Calculated properties

crystal & system & theory & remark & result \\
\hline
reaction SnOF$_{2}$(g) → SnOF(g) + F(g) & - & B2GP-PLYP-D3(BJ)//ωB97X-D3(BJ) & not checked against measurements & BDE at 0 K 3.73 eV \\
pristine p(2×2)-reconstructed Si(100) with buckled dimers & Cl atom (bonded to Si of the surface) of the adsorbed product of the step MoO2Cl2 → MoO2Cl* + Cl*, coverage 0.85 × 10¹⁴ cm⁻² & r²SCAN ΔSCF on r²SCAN+rVV10 geometries & not checked against measurements; the product may have lower forms & initial-state component of the Cl 2p3/2 binding energy shift with respect to Cl bound to Mo in gaseous MoO$_{2}$Cl$_{2}$ -0.81 eV \\